DFT results

Calculations on Cd on Ga's site next to Si on Ga's site in zinc-blende GaP [F-43m] (charge 0, atom: Si with 4 P at 2.24 to 2.29 Å, part of the defect) with r2SCAN yield a QTAIM atomic charge of Si in the ground state of 1.97 e. With r²SCAN on r²SCAN+rVV10 geometries, we obtain for a surface Si atom (bonded to 4 Ni and Si, and to C of the adsorbate; 0.2 Å above the adsorbate-free surface's top heavy atom; one of 2 alike) beside intact adsorbed dicobalt hexacarbonyl tert-butylacetylene on pristine (010) facet of Pnma NiSi (smallest lattice constant b) (surface concentration Γ = 0.44 nm⁻²) (remark: the thin slab distorts; the surface is metastable, as it has a lower form; partly dissociated, with a bond stretched by over 18%; a bond of the surface opens) an atoms-in-molecules (AIM) charge on Si in the ground state of 1.02 e, a Bader charge on core-ionised Si, counting the hole's positive charge of 0.20 e and a full span of initial-state Si 2p3/2 XPS shifts within the set of like atoms (highest − lowest) of 0.07 eV. Calculations on a surface Si atom (bonded to 3 Si, and to C of the adsorbate; 2.0 Å below the adsorbate-free surface's top heavy atom) beside reacted GaMe3 (split into C2H6BrGa (with Br from the slab, with no bond to the surface) and CH3 (on Si)) on (2×1)-reconstructed Si(100) surface with each dimer atom capped by one Br (surface concentration Γ = 0.85 nm⁻²) with r²SCAN on r²SCAN+rVV10 geometries (remark: other products may be lower) yield an atoms-in-molecules (AIM) charge on Si in the ground state of 0.92 e and a Bader charge on core-ionised Si, counting the hole's positive charge of -0.64 e. Calculations on a surface Si atom (bonded to H, Si and Ge, and to O of the adsorbate; level with the adsorbate-free surface's top heavy atom) beside reacted tBuOH (split into C4H9O (on Si) and H (on Ge)) on H:Si0.5Ge0.5(100)-(2×1) with both atoms of every dimer singly H-terminated (surface concentration Γ = 0.82 nm⁻²) with r²SCAN on r²SCAN+rVV10 geometries (remark: one random arrangement of the alloy; other products may be lower) yield an atoms-in-molecules (AIM) charge on Si in the ground state of 1.63 e and a Bader charge on core-ionised Si, counting the hole's positive charge of 0.76 e. Calculations on interstitial silicon diffusion in IrO2 [P4_2/mnm, no. 136] with r2SCAN yield a QTAIM (Bader) net atomic charge of Si at the saddle point of 3.25 e, a local magnetic moment on Si in the transition state of 0 μ_B, a transition-state relaxation volume of 13.0 Å3 and a closest Si-O contact in the saddle-point configuration of 1.69 Å. With r²SCAN on r²SCAN+rVV10 geometries, we obtain for a Si atom (in ClH2Si; bonded to 2 H and Cl, and to O of the surface) of reacted SiH2Cl2 (split into ClH2Si (on Cu and O) and Cl (on Cu)) on clean Cu2O(111) (surface concentration Γ = 0.81 nm⁻²) (remark: another termination may be more stable; the surface is metastable, as it has a lower form; includes a rearrangement of the slab; other products may be lower; less sure, as electrons probably drifted into a level that the hole pulls down) a Bader charge on core-ionised Si, counting the hole's positive charge of 2.13 e and a ΔN_Bader of the adsorbate (core-hole state minus ground state, overestimates charge transfer) of 0.45. With r²SCAN on r²SCAN+rVV10 geometries, we obtain for a surface Si atom (bonded to 3 N and H; 0.4 Å below the adsorbate-free surface's top heavy atom) beside intact adsorbed Sn(NMe2)4 on clean β-Si3N4(0001) surface (surface concentration Γ = 0.67 nm⁻²) (remark: the surface is metastable, as it has a lower form) an atoms-in-molecules (AIM) charge on Si in the ground state of 2.92 e and a Bader charge on core-ionised Si, counting the hole's positive charge of 2.60 e. Calculations on a Si atom (bonded to 3 O and C) of intact adsorbed SiPh(OMe)3 on bare Mo(110) slab (surface concentration Γ = 0.65 nm⁻²) with r²SCAN on r²SCAN+rVV10 geometries yield an atoms-in-molecules (AIM) charge on Si in the ground state of 3.07 e, a Bader charge on core-ionised Si, counting the hole's positive charge of 2.83 e and a ΔN_Bader of the adsorbate (core-hole state minus ground state, overestimates charge transfer) of 0.69. With r²SCAN on r²SCAN+rVV10 geometries, we obtain for a Si atom (in ClHSi; bonded to H and Cl, and to 3 Co of the surface) of reacted SiH3Cl (split into ClH2Si (on Co) and H (on Co)) on bare Co(0001) slab (surface concentration Γ = 1.19 nm⁻²) (remark: other products may be lower) an atoms-in-molecules (AIM) charge on Si in the ground state of 1.67 e, a Bader charge on core-ionised Si, counting the hole's positive charge of 0.62 e and a ΔN_Bader of the adsorbate (core-hole state minus ground state, overestimates charge transfer) of 1.53. With r2SCAN, we obtain for a silicon-on-gallium substitution paired with a scandium-on-gallium substitution in wurtzite GaN (charge +1, atom: Si with 4 N at 1.75 to 1.79 Å, part of the defect) a QTAIM atomic charge of Si in the ground state of 3.04 e. Calculations on a silicon-on-zirconium substitution paired with a chlorine-on-oxygen substitution in monoclinic ZrO2 [P2_1/c, no. 14] (charge -1, on the O site with 3 Zr at 2.05 to 2.16 Å, atom: Si with 3 O at 1.68 to 1.78 Å, part of the defect) with r2SCAN yield a QTAIM atomic charge of Si in the ground state of 1.90 e. Calculations on a surface Si atom (bonded to O and 2 C, and to O of the adsorbate; 1.8 Å below the adsorbate-free surface's top heavy atom) beside reacted MeCHO (turned into C3H7O (with CH3 from the slab, on Si)) on a-SiO2 carrying 2.1 trimethylsilyloxy groups and 2.1 OH per square nanometre (surface concentration Γ = 0.69 nm⁻²) with r²SCAN on r²SCAN+rVV10 geometries (remark: one small patch, and a learned potential made the glass; the surface is metastable, as it has a lower form; other products may be lower) yield an atoms-in-molecules (AIM) charge on Si in the ground state of 3.01 e and a Bader charge on core-ionised Si, counting the hole's positive charge of 2.60 e. With r²SCAN on r²SCAN+rVV10 geometries, we obtain for a Si atom (in ClH2Si; bonded to 2 H and Cl, and to O of the surface) of reacted SiH2Cl2 (split into ClH2Si (on O) and Cl (on Al)) on bare amorphous Al2O3 (coverage 0.90 per nm²) (remark: one small patch, and a learned potential made the glass; other products may be lower) an atoms-in-molecules (AIM) charge on Si in the ground state of 2.83 e, a Bader charge on core-ionised Si, counting the hole's positive charge of 2.33 e and a ΔN_Bader of the adsorbate (core-hole state minus ground state, overestimates charge transfer) of 0.25. Calculations on a Si atom (in Cl5Si2; bonded to 2 Cl and Si, and to Al of the surface) of reacted Si2Cl6 (split into Cl5Si2 (on Al) and Cl (on Al)) on bare Al(111) slab (surface concentration Γ = 0.91 nm⁻²) with r²SCAN on r²SCAN+rVV10 geometries (remark: other products may be lower) yield an atoms-in-molecules (AIM) charge on Si in the ground state of 0.92 e, a Bader charge on core-ionised Si, counting the hole's positive charge of 0.26 e and a ΔN_Bader of the adsorbate (core-hole state minus ground state, overestimates charge transfer) of 0.68. With r²SCAN on r²SCAN+rVV10 geometries, we obtain for a Si atom (bonded to 3 H and N, and to O of the surface) of intact adsorbed SiH3(NiPr2) on bare, unpassivated (-111) surface of the monoclinic polymorph of HfO2 (surface concentration Γ = 0.76 nm⁻²) (remark: at best metastable, as a reacted form is lower) an atoms-in-molecules (AIM) charge on Si in the ground state of 2.83 e, a Bader charge on core-ionised Si, counting the hole's positive charge of 2.22 e and a ΔN_Bader of the adsorbate (core-hole state minus ground state, overestimates charge transfer) of 0.29. Calculations on a Si atom (in Cl5Si2; bonded to 3 Cl and Si) of the adsorbed product of the step O-H* + Si2Cl6 → O-Si(SiCl3)Cl2* + HCl (SiCl3 = trichlorosilyl) on hydroxylated wurtzite ZnO(10-10) with 3.0 terminal OH, 3.0 bridging OH and 3.0 H2O per nm² (surface concentration Γ = 0.75 nm⁻²) with r²SCAN on r²SCAN+rVV10 geometries (remark: the product may have lower forms) yield an atoms-in-molecules (AIM) charge on Si in the ground state of 1.99 e, a Bader charge on core-ionised Si, counting the hole's positive charge of 1.34 e and a ΔN_Bader of the adsorbate (core-hole state minus ground state, overestimates charge transfer) of 0.12. Calculations on a Si atom (in C4H12NSi; bonded to 2 C and N, and to C of the surface) of reacted SiMe3(NMe2) (split into C4H12NSi (on C and Si) and CH3 (on Si)) on bare (11-20) face of 4H-SiC (surface concentration Γ = 0.93 nm⁻²) with r²SCAN on r²SCAN+rVV10 geometries (remark: other products may be lower) yield an atoms-in-molecules (AIM) charge on Si in the ground state of 2.79 e, a Bader charge on core-ionised Si, counting the hole's positive charge of 1.81 e and a ΔN_Bader of the adsorbate (core-hole state minus ground state, overestimates charge transfer) of 0.73. With r²SCAN on r²SCAN+rVV10 geometries, we obtain for a Si atom (in C6H14NSi; bonded to N, and to 3 Pd of the surface) of reacted SiH3(NiPr2) (split into C6H14NSi (on Pd) and 3 × H (on Pd)) on bare Pd(111) (coverage 0.95 per nm²) (remark: other products may be lower) an atoms-in-molecules (AIM) charge on Si in the ground state of 1.97 e, a Bader charge on core-ionised Si, counting the hole's positive charge of 1.05 e and a ΔN_Bader of the adsorbate (core-hole state minus ground state, overestimates charge transfer) of 1.74.